DFT results

Mg4Li3Ge in R-3m was studied in SCAN (remark: doubtful: it includes the strain energy of another functional's geometry), where its heat of formation equals -0.11 eV atom⁻¹.
Within SCAN, MgSc2Rh in P4/mmm is found to have a heat of formation of -0.60 eV atom⁻¹.
BeAsP in Pna2_1 was studied in r2SCAN meta-GGA, where its heat of formation equals -0.29 eV atom⁻¹.
Within SG4, Cu2HgGeSe2Te2 in P1 (remark: doubtful: it includes the strain energy of another functional's geometry) is found to have a heat of formation of -0.12 eV atom⁻¹.
Within MACE-MPA-0 (machine-learned potential), Sr2MgHg3 in Cm is found to have a heat of formation of -0.43 eV atom⁻¹.
RhIn2 in Fm-3m was studied in HSE06 hybrid DFT, where its heat of formation equals -0.46 eV atom⁻¹.
Within PET-OMAD-S (machine-learned potential), HfZn7 in Fm-3m is found to have a heat of formation of 0.00 eV atom⁻¹.
Within HSE06 hybrid DFT, Sr2HfPbSe6 in P4mm (remark: doubtful: it includes the strain energy of another functional's geometry) is found to have a heat of formation of -1.11 eV atom⁻¹.
Ag3AuIn8 in I4_122 was studied in PET-MAD-S 1.6 (machine-learned potential), where its heat of formation equals -0.07 eV atom⁻¹.
Zn3Hg2S4Se in I-4m2 was studied in r2SCAN meta-GGA, where its heat of formation equals -0.64 eV atom⁻¹.
Within HSE06 hybrid DFT, CsTlIn2Cl4 in P2/m (remark: doubtful: it includes the strain energy of another functional's geometry) is found to have a heat of formation of -1.16 eV atom⁻¹.
Within r2SCAN meta-GGA, LiAgSn2Te2F2 in P-4m2 is found to have a heat of formation of -1.11 eV atom⁻¹.
Y3Ni3Cd2N2 in R-3m was studied in DFT (PBEsol), where its heat of formation equals -0.42 eV atom⁻¹.
Mg6Te5Se in C2/m was studied in DFT-LDA (remark: doubtful: it includes the strain energy of another functional's geometry), where its heat of formation equals -0.90 eV atom⁻¹.
ZnSn2O5 in C2/c was studied in MACE-MPA-0 (machine-learned potential), where its heat of formation equals -1.62 eV atom⁻¹.
Within PET-OMat-S (machine-learned potential), CdSb2 in P-3m1 is found to have a heat of formation of 0.06 eV atom⁻¹.